EuGeSi (space group I4₁md, tetragonal) by DFT-r2SCAN => net magnetic moment μ 0.0 μ_B/atom
W₃TeSe₅ (space group C2/m, monoclinic) by r2SCAN+rVV10 => net magnetic moment μ 0.0 μ_B/atom
Tl2CdSiSe4 (space group I-42m) by r2SCAN+rVV10 => net magnetic moment μ 0.0 μ_B/atom
Tl₂AgCuF₆ (space group Fm3̄m, cubic) by HSE06+D3 => net magnetic moment μ 0.0 μ_B/atom
Rh2Sb (space group Pnma) by DFT-PBE => net magnetic moment μ 0.0 μ_B/atom
Li₈MgGe (space group R3̄m, rhombohedral) by DFT-PBE => net magnetic moment μ 0.0 μ_B/atom
delafossite silver ferrite (space group R3̄m, rhombohedral) by r2SCAN+U+rVV10 => net magnetic moment μ 0.0 μ_B/atom
gadolinium scandate (space group Pnma, orthorhombic) by DFT-PBE => net magnetic moment μ 0.0 μ_B/atom
CrSiSe3 (space group R-3) by r2SCAN+rVV10 => net magnetic moment μ 0.0 μ_B/atom
GaAsTe (space group P21) by rev-vdW-DF2 => net magnetic moment μ 0.0 μ_B/atom
Cs₂SrPbI₆ (space group P4/mmm, tetragonal) by HSEsol => net magnetic moment μ 0.0 μ_B/atom
K₄Au₂O (space group P6̄2m, hexagonal) by DFT-r2SCAN => net magnetic moment μ 0.0 μ_B/atom
ZnMn2O3 (space group Cmc21) by DFT-r2SCAN => net magnetic moment μ 0.0 μ_B/atom
Sr2FeWO6 (space group I4) by r2SCAN+U => net magnetic moment μ 0.0 μ_B/atom
CrMnSb₂ (space group Pmma, orthorhombic) by DFT-PBE => net magnetic moment μ 0.8 μ_B/atom
Li₃AuS₂ (space group P4₂/mcm, tetragonal) by DFT-r2SCAN => net magnetic moment μ 0.0 μ_B/atom
NaEu(CO3)2 (space group R-3) by DFT-r2SCAN (remark: the magnetic order is undecided) => net magnetic moment μ 0.6 μ_B/atom
LaRhTe (space group F4̄3m, cubic) by DFT-r2SCAN => net magnetic moment μ 0.0 μ_B/atom
RhAsTe (space group P2₁3, cubic) by DFT-r2SCAN => net magnetic moment μ 0.0 μ_B/atom
BiAlO₃ (space group R3m, rhombohedral) by HSE06+D3 => net magnetic moment μ 0.0 μ_B/atom
Cu5BrCl4 (space group I-4) by DFT-PBE => net magnetic moment μ 0.0 μ_B/atom
manganese(III) fluoride (space group C2/m, monoclinic) by PBE+U => net magnetic moment μ 0.0 μ_B/atom
ordered Ta₀.₇₅Nb₀.₂₅O₂ (space group C2, monoclinic) by DFT-r2SCAN => net magnetic moment μ 0.0 μ_B/atom
RbFeO(SO₄) (space group Pca2₁, orthorhombic) by DFT-r2SCAN => net magnetic moment μ 0.0 μ_B/atom
Mg₃Pt₅O₈ (space group P4̄m2, tetragonal) by DFT-r2SCAN => net magnetic moment μ 0.0 μ_B/atom
cubic CsSnCl3 (space group Pm-3m) by DFT-r2SCAN => net magnetic moment μ 0.0 μ_B/atom
Cs₃Cr₄O₁₂ (space group R3, rhombohedral) by DFT-r2SCAN (remark: the magnetic order is undecided) => net magnetic moment μ 0.2 μ_B/atom
Cs₂PbF₆ (space group Fm3̄m, cubic) by HSEsol => net magnetic moment μ 0.0 μ_B/atom
Ba₂MgS₂F₂ (space group I4̄m2, tetragonal) by DFT-r2SCAN => net magnetic moment μ 0.0 μ_B/atom
Li₄PdPt₄O₁₂ (space group C2/c, monoclinic) by DFT-r2SCAN => net magnetic moment μ 0.0 μ_B/atom
YFe₄Al₈ (space group I4/mmm, tetragonal) by DFT-PBE => net magnetic moment μ 0.0 μ_B/atom
CsCrBrCl2 (space group P4/mbm) by r2SCAN+U+rVV10 => net magnetic moment μ 0.8 μ_B/atom